DFT results

Compound	Case	Functional	Remark	Average interatomic distance in the bonds that stretch [Å]
α-cristobalite SiO2(101) with 4.9 single silanols per nm²	band of the antisymmetric C-H stretch of CH3 bonded to Hf (2 modes per cell) at the reacting site after the step O-H* + HfCp2Me2 → O-Hf(C5H5)2Me* + CH4, 1.6 nm² cell	PBEsol	the product may have lower forms	1.106